{"formula": "MnBeGe", "sg": "P4/nmm", "xc": "DFT (r2SCAN)", "volume [Å³ per atom]": 13.2}
{"formula": "Cd₄Fe₁₆V₃O₃₂", "sg": "R3m", "xc": "r²SCAN+U", "volume [Å³ per atom]": 11.5}
{"formula": "La₃NiO₆", "sg": "C2/m", "xc": "r²SCAN+U", "net moment [μB per atom]": 0.00}
{"formula": "MnNH", "sg": "P4/nmm", "xc": "r²SCAN+rVV10", "calculated band gap [eV]": 1.09}
{"formula": "Li₃Mn₂NiAs₃", "sg": "P4/nmm", "xc": "DFT (r2SCAN)", "density [g/cm³]": 4.63, "energy above competing phases [meV/atom]": 20, "cohesive energy [eV/atom]": 3.36, "states at Fermi level [per eV per atom]": 0.21}
{"formula": "Cu₃Ir₄O₁₂", "sg": "Im3̄", "xc": "DFT (r2SCAN)", "density [g/cm³]": 9.55, "energy above competing phases [meV/atom]": 68, "cohesive energy [eV/atom]": 4.70, "states at Fermi level [per eV per atom]": 0.69}
{"formula": "SbAsP₂Se₆", "sg": "P1", "xc": "hybrid DFT (HSE06)", "calculated least direct gap [eV]": 1.24}
{"formula": "ordered Cs₀.₅Rb₀.₅TcI₃", "sg": "Fm3̄m", "xc": "DFT (r2SCAN)", "net moment [μB per atom]": 0.00}
{"formula": "EuYClF₄", "sg": "P4/nmm", "xc": "r²SCAN+U, with Eu²⁺ and U = 5 eV", "position of the lowest empty 4f level by r2SCAN+U [eV]": 13.7, "position of the highest filled 4f level by r2SCAN+U [eV]": 3.0}
{"formula": "Cs2NaCeF6", "sg": "Fm-3m", "xc": "hybrid DFT (HSE06)", "energy of formation [eV per atom]": -3.42}
{"formula": "KCaAs", "sg": "F4̄3m", "xc": "hybrid DFT (HSE06)", "net moment [μB per atom]": 0.00}
{"formula": "EuMg(CO₃)₂", "sg": "R3̄", "xc": "r²SCAN+U, with Eu²⁺ and U = 5 eV", "position of the lowest empty 4f level by r2SCAN+U [eV]": 12.8, "position of the highest filled 4f level by r2SCAN+U [eV]": 2.2}
{"formula": "KGeP", "sg": "P-43m", "xc": "DFT (r2SCAN)", "net moment [μB per atom]": 0.00}
{"formula": "Mn₃(BO₃)₂", "sg": "C2/m", "xc": "r²SCAN+U", "energy of formation [eV per atom]": -2.33}
{"formula": "NaLiBa2F6", "sg": "Fm-3m", "xc": "DFT (r2SCAN)", "net moment [μB per atom]": 0.00}
{"formula": "CaSO₄", "sg": "P6₂22", "xc": "DFT-PBE", "net moment [μB per atom]": 0.00}